Within r2SCAN on HSE06 geometries, the Mg_Ga-Ge_Ga associate in β-gallium oxide [C2/m, #12] (charge +1, spin 1/2, on the Ga site with 4 O at a mean 1.84 Å and the Ga site with 6 O at a mean 2.00 Å, about C1 symmetry, nucleus: Ga with 4 O at 1.82 to 1.90 Å, 1.9 Å from the atom with the most spin, the higher in isotropic coupling's size of 2 such) is found to have a ⁶⁹Ga quadrupole coupling constant of 26.7 MHz and a site spin magnetisation (Voronoi-cell integration) of -0.005 electrons.